{"compound": "Mg5RhCu4", "space_group": "P4/mmm", "system": "Ag substituting for Mg (site 2 of 3), 1 in 20", "method": "r2SCAN+rVV10", "substitutional energy [eV]": 0.29}
{"compound": "AlAsIn₃P₃", "space_group": "R3m, no. 160", "system": "Ge on the As site (next to 4 In), 1 in 6", "method": "PBEsol", "substitutional energy [eV]": 1.12}
{"compound": "C₂Cr₃Si₂Ti", "space_group": "P3m1, no. 156", "system": "N on the C site (next to 3 Cr and 3 Ti), 1 in 8", "method": "MACE-MPA-0 (machine-learned potential)", "substitutional energy [eV]": -1.07}
{"compound": "Al₈Mo₃", "space_group": "C2/m, no. 12", "system": "Pb on the Al site (site 4 of 4), 1 in 24", "method": "HSE06", "substitutional energy [eV]": 3.37}
{"compound": "CuIrS₂", "space_group": "P2₁/m, no. 11", "system": "Ti on the Ir site, 1 in 8", "method": "r2SCAN", "substitutional energy [eV]": -2.22}
{"compound": "ZnWF6", "space_group": "R-3", "system": "Cr substituting for W, 1 in 4", "method": "PBEsol", "substitutional energy [eV]": -4.66}
{"compound": "Ag₃Al₂Zn₄", "space_group": "C2/m, no. 12", "system": "Cu on the Ag site (next to 2 Ag, 4 Al and 6 Zn), 1 in 12", "method": "HSE06", "substitutional energy [eV]": -0.07}
{"compound": "C₅Cr₂Ti₂W", "space_group": "R3̄m, no. 166", "system": "vanadium on the W site, 1 in 4", "method": "PBEsol", "substitutional energy [eV]": -1.16}
{"compound": "CuLa₃", "space_group": "Pnma, no. 62", "system": "Lu on the La site (15-fold site), 1 in 24", "method": "BEEF-vdW", "remark": "doubtful: it includes the strain energy of another functional's geometry", "substitutional energy [eV]": 0.09}
{"compound": "C₂GaSiTi₄", "space_group": "P6̄m2, no. 187", "system": "Hg on the Ga site, 1 in 4", "method": "r2SCAN", "substitutional energy [eV]": 0.91}
{"compound": "LaO₄Sb", "space_group": "C2/c, no. 15", "system": "Ba on the La site, 1 in 8", "method": "r2SCAN", "substitutional energy [eV]": 4.71}
{"compound": "Ba₃MoO₆", "space_group": "R3̄, no. 148", "system": "F on the O site (site 1 of 2), 1 in 24", "method": "r2SCAN+D3(BJ)-ATM", "substitutional energy [eV]": -0.89}